Simulation summary

Formula & System & Theory & Remark & Vacuum level difference between the polar faces (positive minus negative) [eV] \\
\hline
unsupported 5-cation-layer (101) slab cleaved from ferroelectric o-HfO2 (Pca21) & polar axis: c, adsorbates: none & PBEsol on r2SCAN+rVV10 geometries & not checked against measurements; it may have no barrier to the lower form; only metastable & -1.10 \\
unsupported 8-cation-layer (111) slab cleaved from ferroelectric o-Hf0.5Zr0.5O2 (Pca21) & P ∥ c, alternating Hf/Zr planes, 1 × (OH⁻ on the P+ face, H⁺ on the P− face) adsorbed per 45 Å² & LDA on r2SCAN+rVV10 geometries & not checked against measurements; sensitive to the arrangement of H & 0.71 \\
unsupported 5-cation-layer (111) slab cleaved from ferroelectric o-ZrO2 (Pca21) & P ∥ c, 4 × (O → NH) per face, 46 Å² cell & LDA on r2SCAN+rVV10 geometries & not checked against measurements; sensitive to the arrangement of H & -1.21 \\